Computed values

formula  space group  system  method  remark  result  experiment
Sc₈Tc₄Cu₃Au  Pm3̄m  spin-orbit: if heavy  the Boltzmann equation for a metal (r²SCAN, scaled by Ziman's formula, with PBEsol's spin-orbit correction)  -  phonon contribution to the resistivity at 77 K from Ziman's formula with the r2SCAN functional and any spin-orbit coupling (SOC) correction 3.61 uOhm cm  -
MgAs₂Br₂  R3̄m  -  HSE06+D3  -  theoretical lowest direct bandgap 1.94 eV; density ρ 4.47 g/cm³; energy above the lowest-energy combination of other phases 61 meV/atom  -
W₇MoTe₁₆  Pm  -  r²SCAN+rVV10  without scattering by electrons; metallic, and in good metals electrons carry most of the heat; the lattice part leaves out scattering by electrons, so may be too high  r2SCAN-BTE κ_l ∥ a at 300 K 1.66 W/m-K; BTE-calculated b-direction phonon thermal conductivity κ_ph at 300 K in r2SCAN 10.70 W/m-K; lattice thermal conductivity along [001] at 300 K obtained by solving the BTE with r2SCAN force constants 13.40 W/m-K; average lattice thermal conductivity κ_L at 300 K without isotope scattering (Boltzmann transport equation, r2SCAN) 8.56 W/m-K; κ_L along the highest-κ direction at 300 K (r2SCAN, BTE) 13.40 W/m-K  -
ScZr₂C₃  C2/m  -  r2SCAN  -  phonon-limited resistivity at 300 K along the most conductive direction (r2SCAN, with any spin-orbit correction) 65.13 uOhm cm  -
LiMg₂BTe₄  I4̄2m  -  B3LYP  without LO-TO splitting  highest Γ-point phonon frequency 475 cm⁻¹  -
HfWC₂  R3̄m  -  a learned potential, on a structure that the potential relaxed and DFT didn't  -  mean atomic volume of the structure optimised with a machine-learned potential and not with DFT 11.19 A^3/atom; energy of formation ΔE_f from a machine-learned interatomic potential at the geometry optimized with that potential rather than DFT -0.534 eV atom⁻¹; ML-potential decomposition energy (negative if stable, structure relaxed by the potential and not by DFT) 116 meV/atom  -
TbReCo  Imma  -  r2SCAN  -  energy gain of noncollinear order over the lowest collinear state 0.0 meV per magnetic atom; energy gain of noncollinear order at fixed geometry 0.0 meV per magnetic atom; noncoplanar stabilization energy relative to the most stable coplanar or collinear spin configuration 0.0 meV per magnetic atom; energy gain of the lowest magnetic state found (collinear or noncollinear) over the trial's own order 0.0 meV per magnetic atom; energy of the FM state above the lowest magnetic order (collinear or noncollinear) 12 meV per magnetic atom  -
Ag3TaSe4  P-43m  temperature: 300  Boltzmann equation in r²SCAN+rVV10  -  Tr(κ_L)/3 at 300 K from DFT (r2SCAN) and the Boltzmann transport equation 1.50 W/m-K; lattice contribution to the thermal conductivity along the least conducting axis at 300 K, calculated by solving the BTE with the r²SCAN functional 1.50 W/m-K; r2SCAN Boltzmann-transport lattice thermal conductivity anisotropy (highest/lowest direction) at 300 K 1.00; mean fractional phonon linewidth at T = 300 K from r²SCAN Boltzmann transport calculations 2.81 %; relative coherence contribution to the lattice thermal conductivity at 300 K (BTE, r2SCAN) 4.51 %  -
TiWN₂  P6₃/mmc  -  PBEsol  -  K_0 337 GPa  -
M-Nb2O5  I4/mmm  -  HSE06  -  theoretical VBM–CBM gap 2.9 eV  Nb2O5 (U3O8 type): band gap = 3.3 eV
MnIrAl₄  Pmmm  -  r2SCAN  -  K_0 134 GPa  -
Sn₄S₅ (001) surface  I4/m  -  r2SCAN  -  vacuum work function 4.7 eV  -
Lu₂MgAu₂Se₅  P3m1  -  HSEsol  -  net spin moment 0.0 Bohr magnetons per atom  -
Cd₂SnGe₂Te₃Se₂  P3m1  -  r²SCANh  -  theoretical VBM–CBM gap 1.3 eV  -
Sn₂SbTe₃ (101̄0) surface  P3̄m1  -  r2SCAN  -  vacuum work function 4.4 eV  -
MgPtH (111) surface  P4/mmm  -  r2SCAN  -  vacuum work function 3.9 eV  -